First-principles data

orthorhombic K₂CuCo₂(SH)S₃ (Aem2, no. 39) was studied in DFT-r2SCAN, where its volume per atom equals 19.3 Å³/atom.

Within r2SCAN+rVV10, MnCrTe2 (P2/c) is found to have a volume per atom of 23.9 Å³/atom.

Within DFT-r2SCAN, Ni2Pd3 (I4/mmm) is found to have a volume per atom of 13.3 Å³/atom.

Within DFT-r2SCAN, cubic La₂Rh₃Bi₂ (I2₁3, no. 199) is found to have a volume per atom of 24.7 Å³/atom.

hexagonal InNb₆Te₃Se₅ (P6̄, no. 174) was studied in DFT-r2SCAN, where its volume per atom equals 21.9 Å³/atom.

Within DFT-r2SCAN, tetragonal SrTiCu (I4/mmm, no. 139) is found to have a volume per atom of 27.4 Å³/atom.

orthorhombic GeV₂S₅ (C222, no. 21) was studied in r2SCAN+rVV10, where its volume per atom equals 18.5 Å³/atom.

orthorhombic BiCd₂Mn₂InTe₄ (Imm2, no. 44) was studied in r2SCAN+rVV10, where its volume per atom equals 33.7 Å³/atom.

Within DFT-r2SCAN, orthorhombic Cu₃ScO₃ (Pnna, no. 52) is found to have a volume per atom of 12.0 Å³/atom.

monoclinic HfMoO₄ (P2₁/c, no. 14) was studied in r2SCAN+U, where its volume per atom equals 10.7 Å³/atom.

triclinic CoGaSb₂ (P1, no. 1) was studied in r2SCAN+rVV10, where its volume per atom equals 20.8 Å³/atom.

Within r2SCAN+rVV10, SmPtGeBr7 (Cmcm) is found to have a volume per atom of 32.3 Å³/atom.

monoclinic Ag₂HfGeO₅ (C2/m, no. 12) (nonmagnetic calculation) was studied in DFT-r2SCAN, where its volume per atom equals 13.5 Å³/atom.

monoclinic Cu₄Nb₃WO₁₂ (Cm, no. 8) was studied in DFT-r2SCAN, where its volume per atom equals 14.4 Å³/atom.

Within r2SCAN+rVV10, monoclinic In₃SbS₄ (C2/m, no. 12) is found to have a volume per atom of 26.2 Å³/atom.

Within r2SCAN+rVV10, monoclinic KTeCl₆ (C2/c, no. 15) is found to have a volume per atom of 28.7 Å³/atom.

triclinic Na₃Os₂Sb₅ (P1̄, no. 2) was studied in DFT-r2SCAN, where its volume per atom equals 29.1 Å³/atom.

CuTiO2 (C2/m) was studied in r2SCAN+U, where its volume per atom equals 12.0 Å³/atom.

Within DFT-r2SCAN, Mn2CoPd2 (I4/mmm) is found to have a volume per atom of 13.8 Å³/atom.

TcO3 (Pnma) was studied in DFT-r2SCAN, where its volume per atom equals 12.6 Å³/atom.

W7Si3 (I422) was studied in DFT-r2SCAN, where its volume per atom equals 14.7 Å³/atom.

cubic AgPtSe₂ (Fd3̄m, no. 227) was studied in r2SCAN+rVV10, where its volume per atom equals 19.4 Å³/atom.

monoclinic BaCr₂RuO₆ (C2/m, no. 12) was studied in r2SCAN+U, where its volume per atom equals 14.2 Å³/atom.

Within DFT-r2SCAN, orthorhombic ScRhP (Pnma, no. 62) is found to have a volume per atom of 15.1 Å³/atom.